formula, space group, theory, result
(32-54) twin grain boundary in WC-structure TaN, -, r2SCAN, "nearest-neighbor N-N distance 2.52 Å; min. N–Ta distance, d_min 2.01 Å; nearest-neighbor Ta-Ta distance 2.84 Å"
Σ37 (610)[001] symmetric tilt grain boundary in rock-salt TiN, -, r2SCAN, nearest-neighbor N-N distance (shortest) 2.82 Å; shortest nitrogen-titanium distance 1.91 Å; nearest-neighbor Ti-Ti distance (shortest) 2.80 Å
rocksalt ZrN, -, rev-vdW-DF2, nearest-neighbor N-N distance 3.238 Å; shortest nitrogen-zirconium distance 2.290 Å; nearest-neighbor Zr-Zr distance 3.238 Å
tetragonal V8N, P4_2/mnm, rev-vdW-DF2, nearest-neighbor N-N distance 2.955 Å; shortest nitrogen-vanadium distance 1.934 Å; nearest-neighbor V-V distance 2.478 Å